We ran HSE06 on LuRuO4 (P21/c, monoclinic) and found that its calculated Eg (direct) is 2.22 eV.

We ran HSE06 on Ba3Mo2O9 (Cm, monoclinic) and found that its calculated Eg (direct) is 3.79 eV, its calculated SOC-corrected band gap is 3.79 eV, its mass density is 6.07 g/cm³ and its energy above the convex hull of competing phases is 33 meV/atom.

When Zn2Si2AsP3 (C2, monoclinic) is calculated with HSE06, the calculated Eg (direct) is 1.89 eV.

We ran r²SCANh on Cu2CdSiSe3S (Cm) and found that its calculated Eg (direct) is 1.60 eV, its calculated SOC-corrected band gap is 1.57 eV, its mass density is 5.18 g/cm³ and its energy above the convex hull of competing phases is 6 meV/atom.